Calculated properties

Formula, Symmetry, Functional, Mean density of states in a window of roughly ±0.2 eV centred on EF [states/eV per atom], VRH shear modulus G [GPa], VRH Young's modulus [GPa], Elastic modulus C11 [GPa], Elastic modulus C12 [GPa], Elastic modulus C13 [GPa]
MgLaRhGe2, "I-4m2, tetragonal", PBEsol, 0.434, 55.99, 142.1, 153.0, 77.69, 71.18